Computed values

Q: What does DFT-PBEsol give for monoclinic GeAlGaO<sub>4</sub> (Cc)?
A: The hole effective mass (harmonic mean over directions) is 2.025 m_0, the Hill shear modulus is 26.27 GPa, the aggregate Young's modulus Y (VRH) is 66.50 GPa, the Γ-point frequency of the computational cell's topmost phonon branch is 912.9 cm⁻¹, the alloy formation enthalpy from the Ama2 parent compounds GeGa<sub>2</sub>O<sub>4</sub> and GeAl<sub>2</sub>O<sub>4</sub> is 3.493 meV atom⁻¹ and the VRH Poisson's ratio is 0.266.

Task: estimate the r²SCAN+rVV10 result for rhombohedral Pb<sub>2</sub>Sb<sub>2</sub>STe<sub>4</sub> (R3m).
Answer: softest optical mode frequency at q = 0 (negative if unstable) 20.79 cm⁻¹

Q: What does DD-RSH-CAM give for B3P2Sb (Imm2) (+2.4% uniaxial strain along [100])?
A: The theoretical bandgap is 1.2 eV.

Q: What does PET-OMAD-S (machine-learned potential) give for monoclinic Sr<sub>2</sub>La<sub>2</sub>Ag<sub>2</sub>SeS<sub>5</sub> (Cm)?
A: The speed of sound (shear waves, polycrystal) is 1.888 km/s and the Debye temperature (elastic) is 215.4 K.

Q: What does DFT (r2SCAN) give for trigonal CAS2 (P-3)?
A: The electron band mass is 0.47 m_0.

Q: What does TM give for Mg2GaSi (Amm2) (-1.5% uniaxial strain along [100]) (remark: doubtful: the cell isn't fully relaxed)?
A: The density of electronic states g(E) within roughly 0.2 eV on either side of the Fermi level is 0.215 states/eV per atom, the Fermi velocity averaged over the Fermi surface is 8.391 10⁵ m/s, the strain energy is 1.364 meV atom⁻¹ and the longitudinal stress in uniaxial tension (+) or compression (−) is -1.825 GPa.

Task: estimate the DFT-PBEsol result for trigonal KGeO<sub>6</sub>I (P312) (+2.4% uniaxial deformation along [1-100], cell otherwise fixed).
Answer: theoretical bandgap 2.5 eV

Task: estimate the AM05 result for trigonal HfTiSi<sub>2</sub>C<sub>4</sub> (P3m1).
Answer: electron band mass 0.56 m_0

Q: What does HISS give for rhombohedral CuInSiGeO<sub>6</sub> (R3) (remark: doubtful)?
A: The theoretical bandgap is 2.5 eV.

Q: What does MACE-MPA-0 (machine-learned potential) give for trigonal BaLaZn<sub>3</sub>In (P3m1)?
A: The Hill shear modulus is 21.25 GPa, the aggregate Young's modulus Y (VRH) is 53.28 GPa, the Γ-point frequency of the computational cell's topmost phonon branch is 149.7 cm⁻¹, the VRH Poisson's ratio is 0.254, the longitudinal sound speed in the polycrystalline material is 3.306 km/s and the speed of sound (shear waves, polycrystal) is 1.899 km/s.

Q: What does DFT-PBEsol give for monoclinic Sr<sub>2</sub>SbSnAs (P2<sub>1</sub>/m)?
A: The Hill shear modulus is 12.63 GPa, the aggregate Young's modulus Y (VRH) is 33.53 GPa, the VRH Poisson's ratio is 0.328, the longitudinal sound speed in the polycrystalline material is 3.171 km/s and the speed of sound (shear waves, polycrystal) is 1.605 km/s.

Q: What does PBEsol on HSE06 bands + spin-orbit coupling give for trigonal HfZrS<sub>4</sub> (P-3m1) (+2.25% isotropic strain within the (0001) plane)?
A: The directionally averaged electron mobility at 300 K is 12.34 cm² V⁻¹ s⁻¹, the electron mobility μ<sub>n</sub> (avg. in strained plane, T = 300 K) is 18.08 cm² V⁻¹ s⁻¹, the electron drift mobility at 300 K, perpendicular to the strain plane is 0.851 cm² V⁻¹ s⁻¹, the directionally averaged hole mobility at 300 K is 21.50 cm² V⁻¹ s⁻¹, the average μ<sub>h</sub> in the strain plane at 300 K is 9.356 cm² V⁻¹ s⁻¹ and the p-type carrier mobility at 300 K, perpendicular to the plane of applied strain is 45.78 cm² V⁻¹ s⁻¹.

Task: estimate the SevenNet-l3i5 (machine-learned potential) result for orthorhombic Ti<sub>3</sub>Ge<sub>2</sub>Si<sub>4</sub> (C222).
Answer: ΔH<sub>f</sub> -0.5 eV per atom

Q: What does PET-OMat-S (machine-learned potential) give for orthorhombic Y<sub>2</sub>CoRu<sub>3</sub>P<sub>4</sub> (C222)?
A: The speed of sound (shear waves, polycrystal) is 3.490 km/s and the Debye temperature (elastic) is 466.0 K.

Q: What does DFT (r2SCAN) give for tetragonal Co<sub>2</sub>GaAl (P4/mmm)?
A: The bulk modulus is 201 GPa.

Q: What does PBEsol+SOC give for trigonal TaTi<sub>4</sub>CN<sub>4</sub> (P3m1) (remark: doubtful: the run may have ended in a false, metastable or unconverged electronic or spin state)?
A: The density of electronic states g(E) within roughly 0.2 eV on either side of the Fermi level is 0.690 states/eV per atom and the largest local spin magnetic moment μ<sub>spin</sub> is 0.513 Bohr magnetons.

Q: What does HISS+SOC give for rhombohedral CdZn<sub>4</sub>Se<sub>2</sub>Te<sub>3</sub> (R3m) (under uniaxial strain of -1% in the [1-100] direction)?
A: The theoretical minimum direct band gap is 1.130 eV, the strain energy is 0.564 meV atom⁻¹ and the longitudinal stress in uniaxial tension (+) or compression (−) is -0.663 GPa.

Q: What does DFT (r2SCAN) give for orthorhombic WNb<sub>2</sub>Mo<sub>3</sub> (Amm2)?
A: The crystal density is 11.11 g/cm^3, the average distance from each atom to its closest neighbor is 2.746 angstrom, the lattice parameter along the a axis is 3.199 angstrom, the b-axis length is 4.535 angstrom, the lattice constant c is 13.55 angstrom and the average nearest-neighbor distance at the 14-coordinate W site is 2.960 angstrom.

Task: estimate the Stillinger-Weber (force field) result for CdHg4S5 (I-4) (remark: without LO-TO splitting).
Answer: top zone-centre optical mode 357 cm⁻¹

Task: estimate the vdW-DF3-opt1 result for hexagonal YHBrI (P6<sub>3</sub>mc).
Answer: volume per atom 24 Å³/atom

Task: estimate the DFT (r2SCAN) result for orthorhombic V<sub>2</sub>B<sub>3</sub> (Cmcm) (remark: without LO-TO splitting).
Answer: top zone-centre optical mode 934 cm⁻¹

Task: estimate the HSEsol result for tetragonal Nb<sub>5</sub>Ni (P4/mmm).
Answer: density of electronic states g(E) within roughly 0.2 eV on either side of the Fermi level 0.855 states/eV per atom, Hill shear modulus 24.92 GPa, aggregate Young's modulus Y (VRH) 71.73 GPa, single-crystal elastic constant C11 256.2 GPa, single-crystal elastic constant C12 187.2 GPa and single-crystal elastic constant C13 151.3 GPa

Q: What does HISS give for VGeO4 (I-4) (-3% uniaxial strain along [001])?
A: The net magnetic moment μ is 0.2 μB/atom.

Q: What does hybrid DFT (HSE06) give for tetragonal BaAgSn<sub>3</sub> (I4mm)?
A: The density of electronic states g(E) within roughly 0.2 eV on either side of the Fermi level is 0.233 states/eV per atom.

Task: estimate the DFT (r2SCAN) result for KTlGe (P-6m2).
Answer: crystal density 5.216 g/cm^3, average distance from each atom to its closest neighbor 3.048 angstrom, lattice parameter along the a axis 4.616 angstrom, lattice constant c 5.454 angstrom and average nearest-neighbor distance at the 3-coordinate Tl site 2.665 angstrom

Q: What does DFT-PBEsol give for orthorhombic SrPtO<sub>3</sub> (Cmcm) (remark: doubtful)?
A: The one-third of the trace of the high-frequency dielectric tensor is 7.421, the directionally averaged lattice thermal conductivity κ<sub>L</sub> at 300 K is 25.51 W m⁻¹ K⁻¹, the Tr(κ<sub>L</sub>)/3 at 300 K with zero isotopic mass variance is 25.84 W m⁻¹ K⁻¹ and the directionally averaged long-wavelength refractive index is 2.724.

Q: What does DFT (r2SCAN) give for trigonal H<sub>2</sub>AsPZrO<sub>6</sub> (P3)?
A: The electron band mass is 2.09 m_0.

Q: What does TASK give for monoclinic PbCdSn<sub>2</sub>Se<sub>4</sub> (C2/m)?
A: The theoretical minimum direct band gap is 1.385 eV.

Task: estimate the DFT-PBEsol result for hexagonal V<sub>3</sub>ZnC<sub>2</sub> (P6<sub>3</sub>/mmc).
Answer: volume per atom 11 Å³/atom

Q: What does MACE-MPA-0 (machine-learned potential) give for SrMoF6 (I4/m) (+2% uniaxial strain along [110]) (remark: without LO-TO splitting)?
A: The top zone-centre optical mode is 579 cm⁻¹.

Q: What does DFT-PBEsol give for hexagonal Ti<sub>2</sub>PtPdIn<sub>2</sub> (P-6m2)?
A: The single-crystal elastic constant C33 is 222.4 GPa, the single-crystal elastic constant C44 is 19.36 GPa, the unscreened plasma energy averaged over polarisation directions is 4.572 eV, the basal-plane Drude plasma energy ħω_p is 3.004 eV, the ω<sub>p</sub> ∥ c is 6.683 eV and the ⟨ρλ⟩ (orientational average) is 10.88 10⁻¹⁶ Ω m².

Q: What does mBEEF give for CuIn2 (P4/nmm) (on the lattice of AuIn2)?
A: The density of electronic states g(E) within roughly 0.2 eV on either side of the Fermi level is 0.408 states/eV per atom.